- Si(111) with a monolayer of H (one on each outermost Si atom), etch step (*Si)SiHCl2 + H2O(g) → *SiH + SiHCl2(OH)(g) (H2O breaking the last Si-Si back bond), supercell cross-section 1.15 nm²: r²SCAN+rVV10 (remark: this method missed its lab check on barriers) activation energy from the adsorbed state 1.45 eV, E(TS) − E(separated reactants) 1.23 eV, backward activation energy E_a,b (adsorbed products as reference) 2.18 eV, overall E_a (max. rise from any state to a later one, incl. desorption) 1.45 eV